Simulation summary

At the optB88-vdW//rev-vdW-DF2 level, Ru(chd) adsorbed on Ru(10-15) (chd: 1,3-cyclohexadiene) (remark: the same calculation in rev-vdW-DF2 missed its lab check) shows a formation energy (against Ru(s), CH4(g) and H2(g)) of 3.97 eV.